Calculated properties

We ran PBEsol on GaAl₆BN₈ (space group F-43m) (under 6 GPa) (remark: without LO-TO splitting) and found that its maximum zone-center phonon frequency (no LO-TO splitting) is 795 cm-1.
We ran PET-MAD-S 1.6 (machine-learned potential) on Ca₂SeS₂ (space group C2/m) (remark: without LO-TO splitting) and found that its maximum zone-center phonon frequency (no LO-TO splitting) is 259 cm-1.
When Hg3ZnSeTe3 (space group R3m) is calculated with r2SCAN (remark: without LO-TO splitting), the maximum zone-center phonon frequency (no LO-TO splitting) is 179 cm-1.
When Y₂Sc₃In₂N₇ (space group R3m) is calculated with r2SCAN (remark: without LO-TO splitting), the maximum zone-center phonon frequency (no LO-TO splitting) is 622 cm-1.
We ran rVV10 on 2H-niobium diselenide (space group P6₃/mmc) (under +4.5% shear between [1-100] and [0001]) (remark: without LO-TO splitting) and found that its maximum zone-center phonon frequency (no LO-TO splitting) is 281 cm-1.
When BaVPO₆ (space group P312) is calculated with r2SCAN (remark: without LO-TO splitting), the maximum zone-center phonon frequency (no LO-TO splitting) is 786 cm-1.
When BaP (space group P-62m) is calculated with r2SCAN (remark: without LO-TO splitting), the maximum zone-center phonon frequency (no LO-TO splitting) is 430 cm-1.
We ran PBEsol on SrYAuSTe2 (space group Cmcm) (remark: without LO-TO splitting) and found that its maximum zone-center phonon frequency (no LO-TO splitting) is 226 cm-1.